{"formula": "trigonal Lu3C2I", "sg": "P-3m1", "xc": "PBE", "formation energy from the elements [eV per atom]": -0.70}
{"formula": "Hf3Zr2N5", "sg": "R-3m", "xc": "PBE", "remark": "doubtful: it includes the strain energy of another functional's geometry", "formation energy from the elements [eV per atom]": -1.74}
{"formula": "trigonal Au3Pd4Sn2", "sg": "P-3m1", "xc": "PBE", "remark": "doubtful: it includes the strain energy of another functional's geometry", "formation energy from the elements [eV per atom]": 0.00}
{"formula": "hexagonal WMo3Te8", "sg": "P-6m2", "xc": "rVV10", "formation energy from the elements [eV per atom]": -0.12}
{"formula": "orthorhombic W2GeSi3", "sg": "Aem2", "xc": "PBE", "formation energy from the elements [eV per atom]": -0.19}
{"formula": "orthorhombic NiInSn", "sg": "Amm2", "xc": "PBE", "remark": "doubtful: it includes the strain energy of another functional's geometry", "formation energy from the elements [eV per atom]": -0.03}
{"formula": "trigonal MnNbI6", "sg": "P-31m", "xc": "r2SCAN+rVV10", "remark": "doubtful: it includes the strain energy of another functional's geometry", "formation energy from the elements [eV per atom]": -0.94}
{"formula": "monoclinic HfNbO4", "sg": "P2_1", "xc": "MACE-MPA-0 (machine-learned potential)", "formation energy from the elements [eV per atom]": -3.10}
{"formula": "cubic CsGeI3", "sg": "Pm-3m", "xc": "MACE-MPA-0 (machine-learned potential)", "formation energy from the elements [eV per atom]": -0.99}
{"formula": "trigonal CdPbSeTe", "sg": "P3m1", "xc": "PBEsol", "formation energy from the elements [eV per atom]": -0.32}
{"formula": "hexagonal AuMg4As3", "sg": "P-6m2", "xc": "revPBE", "formation energy from the elements [eV per atom]": -0.26}
{"formula": "monoclinic PtNi3GeSi3", "sg": "Pm", "xc": "PBEsol", "formation energy from the elements [eV per atom]": -0.56}
{"formula": "orthorhombic Zr18Ni2Ge3Si", "sg": "Pmmm", "xc": "PBE", "formation energy from the elements [eV per atom]": -0.29}
{"formula": "wurtzite CuI", "sg": "P63mc", "xc": "r2SCAN", "formation energy from the elements [eV per atom]": -0.31, "measured": "CuI (F-43m): formation enthalpy -67.8 kJ/mol, or -0.351 eV/atom (298.15 K)"}
{"formula": "tetragonal Mo3Ru4NiB2", "sg": "P4/mbm", "xc": "PBE", "formation energy from the elements [eV per atom]": -0.10}
{"formula": "hexagonal Ga2TeSe", "sg": "P-6m2", "case": "P-6m2 atomic arrangement with 5% mixed pairs", "xc": "LDA", "remark": "doubtful: it includes the strain energy of another functional's geometry", "formation energy from the elements [eV per atom]": -0.41}
{"formula": "monoclinic GeSiO4", "sg": "P2_1", "xc": "PBEsol", "remark": "doubtful: it includes the strain energy of another functional's geometry", "formation energy from the elements [eV per atom]": -2.19}
{"formula": "monoclinic InAl3N2P2", "sg": "Pm", "xc": "PET-OMat-S (machine-learned potential)", "formation energy from the elements [eV per atom]": -0.59}
{"formula": "orthorhombic InGa2P3", "sg": "Imm2", "xc": "PET-OMat-S (machine-learned potential)", "formation energy from the elements [eV per atom]": -0.35}
{"formula": "CuZnO2", "sg": "Pmc21", "xc": "SevenNet-l3i5 (machine-learned potential)", "formation energy from the elements [eV per atom]": -0.86}
{"formula": "AgAuS", "sg": "Cmcm", "xc": "PBE+D3(BJ)", "formation energy from the elements [eV per atom]": 0.03}
{"formula": "t-HfO2", "xc": "PBE", "remark": "doubtful: it includes the strain energy of another functional's geometry", "formation energy from the elements [eV per atom]": -3.50, "measured": "HfO2 (monoclinic, P21/c): formation enthalpy -1113 kJ/mol (298 K)"}
{"formula": "tetragonal VO2Br", "sg": "P4/mmm", "xc": "PBEsol", "remark": "doubtful: it includes the strain energy of another functional's geometry", "formation energy from the elements [eV per atom]": -1.69}
{"formula": "tetragonal TiMoAl6", "sg": "P4/mmm", "xc": "PET-MAD-S 1.6 (machine-learned potential)", "formation energy from the elements [eV per atom]": -0.39}
{"formula": "Cd5S2Se2Te", "sg": "I-4m2", "xc": "r2SCAN", "formation energy from the elements [eV per atom]": -0.73}
{"formula": "monoclinic InGaAl2O6", "sg": "Cm", "xc": "PBE", "formation energy from the elements [eV per atom]": -2.26}
{"formula": "SnGe3O8", "sg": "Pmmm", "xc": "PBE", "formation energy from the elements [eV per atom]": -1.57}
{"formula": "tetragonal NaLiSc2Te4", "sg": "P4/mmm", "xc": "PET-OMAD-S (machine-learned potential)", "formation energy from the elements [eV per atom]": -1.05}
{"formula": "Cu3In2ScO6", "sg": "C2/m", "xc": "PBEsol", "formation energy from the elements [eV per atom]": -1.58}
{"formula": "orthorhombic HfTiSi2", "sg": "Cmmm", "xc": "PET-MAD-S 1.6 (machine-learned potential)", "formation energy from the elements [eV per atom]": -0.46}
{"formula": "rhombohedral Na2TaNbO6", "sg": "R-3", "xc": "PBEsol", "formation energy from the elements [eV per atom]": -2.63}
{"formula": "orthorhombic AuBiMo2O6", "sg": "Pmm2", "xc": "PBE", "remark": "doubtful: it includes the strain energy of another functional's geometry", "formation energy from the elements [eV per atom]": -1.27}